Simulation summary

Formula; Symmetry; Method; Theoretical bandgap [eV]; experimental value
WRh; P4/mmm; r2SCAN; 0.00; WRh (phase not stated): band gap 0 eV (a metal, no gap)